Simulation summary

CH3N(C)CH2CNC adsorbed on Ni(111) was studied in RPBE//rev-vdW-DF2 (remark: the same calculation in rev-vdW-DF2 missed its lab check), where its formation energy (against CH4(g), NH3(g) and H2(g)) equals 9.21 eV. CH2C(N)CHO* on Cu(111) was studied in RPBE//rev-vdW-DF2 (remark: the same calculation in rev-vdW-DF2 missed its lab check), where its formation energy (against CH4(g), NH3(g), H2O(g) and H2(g)) equals 6.50 eV. the molecular N2 interstitial defect in amorphous InGaO (In/Ga = 2/1) (EF = EC, N2 gas reference, site bordering a void, molecular N2 for q = 0, one N without metal bonds, the other with N–In bond length 2.35 Å) was studied in HISS (remark: a learned potential made the glass; not checked against measurements; without dispersion; one site in one model), where its formation energy (charge 0) equals 1.22 eV. Cl on O's site in amorphous In-Ga oxide (In:Ga = 1:2) (at an O site originally bonded to Ga at 1.88 Å, Ga at 1.94 Å, Ga at 2.03 Å, Ga at 2.07 Å, Fermi level at the conduction band minimum, against ½Cl2 and ½O2) was studied in HISS (remark: a learned potential made the glass; not checked against measurements; one site in one model; includes a lasting rearrangement of the glass), where its formation energy (charge +1) equals 4.04 eV and its formation energy (charge -1) equals 4.39 eV.